At the HSE06@PBE level, KLaHf2O6 (space group Amm2) (at 5 GPa) shows a calculated band gap of 5.4 eV.

According to r²SCAN+D3(BJ), W4Se5Te3 (space group No. 156) ((0001)-plane biaxial strain: +1%) has a calculated band gap of 0.0 eV.

At the DFT (PBEsol) level, In7AlSb8 (space group Amm2) (-3% uniaxial strain along [010]) shows a calculated band gap of 0.0 eV.

According to HSE12s, HfTiTe4 (space group P2/m) has a calculated band gap of 0.0 eV.

At the hybrid DFT (HSE06) level, InCs2F5 (space group No. 123) shows a calculated band gap of 7.0 eV.

According to M06-HF, PtSrO3 (space group No. 182) has a calculated band gap of 10.8 eV.

At the DFT (r2SCAN) level, Zr5Ge3 (space group P63/mcm) (at 6 GPa) shows a calculated band gap of 0.0 eV. Experiment gives Zr5Ge3 (P63/mcm) at ambient pressure a band gap of 0 eV (metallic, no gap).

According to GW (G0W0@r²SCAN), CdK4Cl6 (space group No. 167) (+3% equibiaxial strain in (0001), other strain components zero) has a calculated band gap of 6.8 eV.

According to hybrid DFT (HSE06), Ni6MnMo (space group No. 187) (remark: doubtful: the cell isn't fully relaxed) has a calculated band gap of 0.0 eV.

At the SOGGA11-X level, KNa2P (space group Pmmn) shows a calculated band gap of 2.2 eV.

At the GW (G0W0@PBE) level, h-BN (space group P63/mmc) shows a calculated band gap of 5.1 eV. When it is measured, the band gap is 6.4 eV (hexagonal, approximate).

According to DFT (r2SCAN), Na2TlPO4 (space group I-42m) has a calculated band gap of 4.0 eV.

At the hybrid DFT (HSE06) level, MoZn2O4 (space group No. 15) (under uniaxial strain of +2.4% in the [010] direction) shows a calculated band gap of 1.2 eV.

According to OFR2, Mn5Ni (space group P63/mmc) (remark: doubtful) has a calculated band gap of 0.0 eV.

At the DFT (r2SCAN) level, Ca6LiNa2N3Se3 (space group No. 12) ((100)-plane biaxial strain: -1.5%) shows a calculated band gap of 1.0 eV.

At the HSEsol level, Sc2BaS4O12 (space group No. 2) shows a calculated band gap of 5.1 eV.